DFT results

Within LDA, the neutral V$_\text{In}$ defect (site 2 of 2) in TlIn$_{4}$I$_{5}$ (thallium indium iodide) (C2/m, #12) (30-atom cell, μ$_{i}$ = μ$_{i}$(pure element)) (remark: doubtful: it includes the strain energy of another functional's geometry) is found to have an E$_{form}$ of 0.65 eV.